Task: estimate the HSE06 result for Cs2KMoBrF5 [I4mm] (+1.5% biaxial strain in the (001) plane).
Answer: lowest optical phonon at the zone centre (negative if imaginary) 47.08 cm⁻¹

Q: What does r2SCAN give for cesium lithium telluride (CsLiTe) [Pnma] (remark: without LO-TO splitting)?
A: The top optical phonon is 375 cm⁻¹.

Q: What does PBEsol give for SrScAlTeSe3 [Aem2] (remark: without LO-TO splitting)?
A: The top optical phonon is 381 cm⁻¹.

Q: What does PBEsol give for cerium tin oxide (CeSnO4) [P4/mmm] (-1.5% biaxial strain in the (001) plane)?
A: The calculated band gap is 0.7 eV.

Q: What does HSE06 give for hafnium zirconium tin carbide (HfZrSnC) [P6_3mc]?
A: The energy of formation is -0.9 eV per atom.

Task: estimate the PET-OMAD-S (machine-learned potential) result for V4GaC2As [P-6m2] (remark: without LO-TO splitting).
Answer: top optical phonon 694 cm⁻¹

Task: estimate the PET-OMAD-S (machine-learned potential) result for Al3PSb2 [P3m1] (-0.8% uniaxial strain along [0001]).
Answer: mean lattice thermal conductivity at 300 K 18.11 W/(m K), lattice thermal conductivity across the c axis at 300 K 20.15 W/(m K), lattice thermal conductivity along the c axis at 300 K 14.01 W/(m K) and mean lattice thermal conductivity at 300 K with a single isotope of each element 18.33 W/(m K)

Q: What does HISS give for WC-type ZrSe?
A: The density of states within about 0.2 eV of the Fermi level is 0.059 states/eV per atom.